Simulation summary

WC run on Al2AsInSb2 (space group I-4m2), neutral vacant arsenic site, 30-atom cell, from the pure elements (remark: doubtful: it includes the strain energy of another functional's geometry) finished: E_f = 3.22 eV